Crystal	Space group	Method	Electron DOS mass mde [m₀]	Effective density of states for electrons at T = 300 K [per cm³]	E_CB2 − E_CB1 [eV]	mh* [m₀]	Hole DOS mass mdh [m₀]	Hole effective density of states (Nv) at 300 K [per cm³]
Hf₂CuNaSe₅	Cmcm, #63	DFT-r2SCAN	1.9	6.8e+19	0.00	0.46	0.95	2.3e+19